Computed values

r²SCAN molecular dynamics predicts that the recoil ejection of HfF from the surface of fluorinated monoclinic HfO2(001), with 7.6 bridging F per nm² (kick along the outward normal to the group HfF as a whole with ligands that it shared with its neighbours, which has 4 Hf-O, 1 Hf-F and 1 F-Hf bonds to the surface and whose Hf lies 1.13 Å below the highest atom, 1.06 nm² cell at 0 K, one trajectory after a recoil of 14.26 eV) (remark: may be off, as the trajectory didn't conserve energy well) has a force on the HfF group directed back towards the surface at 15.18 fs of 6.07 eV/Å, a force on the HfF group directed back towards the surface at 31.57 fs of 4.68 eV/Å, a force on the HfF group directed back towards the surface at 49.51 fs of 4.30 eV/Å, a force on the HfF group directed back towards the surface at 69.26 fs of 6.26 eV/Å, a force on the HfF group directed back towards the surface at 98.45 fs of 2.40 eV/Å and a force on the HfF group directed back towards the surface at 137.65 fs of 1.35 eV/Å.